| Crystal | Space group | System | Theory | Remark | Result | observed |
|---|---|---|---|---|---|---|
| isolated neutral Mn–Hf atom pair | - | lowest electronic state found, classical scattering, repulsive part of the potential, Mn projectile on a stationary Hf target, lab-frame energy | scalar-relativistic r2SCAN | not checked against measurements | nuclear stopping cross-section Sn(E) at E = 131 eV 178 eV Å²; nuclear stopping cross-section Sn(E) at E = 392 eV 356 eV Å²; nuclear stopping cross-section Sn(E) at E = 1308 eV 701 eV Å²; nuclear stopping cross-section Sn(E) at E = 3923 eV 1160 eV Å² | - |
| tantalum trialuminide | No. 139 | (213) surface plane, outer planes as cut: Al/Ta/Al/Al at depths of 0.0/0.4/0.7/1.1 Å, axes: 3.8 × 3.8 × 8.6 Å | r2SCAN+rVV10//rev-vdW-DF2 | not checked against measurements | work function Φ 4.38 eV | Al3Ta (phase not stated): work function = 3 eV (1500 K, approximate) |
| oxidation of the Ge–Si bond in Ge(SiH3)(OH)2-SiH3 (a cluster model of SiGe) by aqueous H2O2 in the presence of NH3 | - | multi-step oxidation pathway, 3 extra explicit waters, 1 mol L⁻¹ pre-associated etchant | PBE0-D3(BJ)/SMD//B3LYP-D4 | this method missed its lab check | Gibbs free energy of association of the separated reactants into the reactant complex at 25 °C 14.8 kJ mol⁻¹; ΔG at 25 °C from the separated reactants to the first transition state (Si–O bond formation with hydrogen transfer) 37.2 kJ mol⁻¹; Gibbs energy at 25 °C of intermediate 1 (bond not yet cleaved) with respect to the infinitely separated reactants 26.8 kJ mol⁻¹; Gibbs free energy of TS2 (Ge–Si bond cleavage) relative to the separated reactants at 25 °C 49.0 kJ mol⁻¹; free-energy change at 25 °C from the separated reactants to the second intermediate (in which the bond is broken and the site left vacant) 26.9 kJ mol⁻¹; Gibbs energy of the third transition state relative to the separated reactants (Ge-O forms, Si-O forms and O-O breaks, 25 °C) 70.8 kJ/mol | - |
| wurtzite aluminum nitride | - | interstitial H atom (H_i), q = -1, C3v | HSE06 at r2SCAN's lattice | - | interatomic distance d_H–Al from the defect H, averaged over 3 adjacent Al atoms 1.755 Å | - |
| hydrogenated amorphous silicon carbonitride (SiCN:H) with 39% H (modelled as Si36N22C28H54) | - | reaction Si-CH3 + CH3OH → Si-OCH3 + CH4 of one molecule with one Si-CH3 bond, at one 1.87 Å bond picked as typical, with the attacked Si bonded to 1 N and 3 C, and the leaving C to 3 H and 1 Si at angles of 111°, 111° and 112° to the bond | PBE0-D3(BJ) on r2SCAN+rVV10 geometries | not checked against measurements; the glass is a bond-switching model | energy of the pre-reaction complex relative to the gas-phase molecule and the bare glass -0.58 eV | - |
| splitting of a free SiI3 molecule into neutral SiI2 and I fragments | - | - | ωB97M-V//ωB97X-D3(BJ) | not checked against measurements | bond dissociation energy D_0 1.38 eV | - |
| molybdenum mononitride | No. 62 | H_i diffusion | RPBE on rescaled r2SCAN geometries | not checked against measurements | Em in the (100) plane (w/o ZPE) 0.69 eV; diffusion barrier in the (100) plane with r2SCAN zero-point correction 0.73 eV | - |
| Heusler Ga2IrLi | - | no grain boundaries, completely diffuse surface scattering, orientation average | r2SCAN + spin-orbit coupling + a Boltzmann size-effect model | not checked against measurements; its bulk resistivity comes from a calculation that missed its lab check | film resistivity ρ at t = 5 nm, T = 295 K 28.1 μΩ-cm; film resistivity ρ at t = 10 nm, T = 295 K 23.7 μΩ-cm; film resistivity ρ at t = 20 nm, T = 295 K 21.5 μΩ-cm; film resistivity ρ at t = 50 nm, T = 295 K 20.2 μΩ-cm | - |